Simulation summary

Crystal  Symmetry  System  Functional  Remark  Result
Ti$_{3}$Mg$_{2}$  R$\bar{3}$m, no. 166  (0001) plane strained biaxially by -1.6%  MACE-MPA-0 (machine-learned potential)  without LO-TO splitting  highest optical phonon frequency at Γ 280 cm-1
CuSnBi  P6$_{3}$mc, no. 186  -  r2SCAN  -  atomic volume 24.8 Å³ per atom
Cd$_{2}$AgAu$_{5}$  I4/mmm, no. 139  -  r2SCAN+rVV10  doubtful: it includes the strain energy of another functional's geometry  ΔE$_{f}$ -0.15 eV/atom
Hg$_{4}$Se$_{3}$S  Amm2, no. 38  P = 1 GPa  PBEsol  without LO-TO splitting  highest optical phonon frequency at Γ 247 cm-1
TiAg3  P63/mmc  +2% biaxial strain in the (0001) plane, other dimensions held  HSE03  -  net magnetization 0.52 μB/atom
SrRuIrS$_{6}$  P312, no. 149  -  WC  -  DOS near E$_{F}$ (about ±0.2 eV) 0.538 states/eV per atom
CsK$_{2}$P  Fm$\bar{3}$m, no. 225  -  BEEF-vdW  without LO-TO splitting  highest optical phonon frequency at Γ 114 cm-1
RbAu3Te2  P-3m1  -  PET-OMat-S (machine-learned potential)  -  isotropic shear modulus μ (Hill approximation) 1.95 GPa; isotropic Young's modulus in the Voigt–Reuss–Hill (VRH) scheme 5.30 GPa; elastic constant C$_{11}$ 8.27 GPa; elastic constant C$_{12}$ 5.09 GPa; elastic constant C$_{13}$ 5.76 GPa; elastic constant C$_{33}$ 6.36 GPa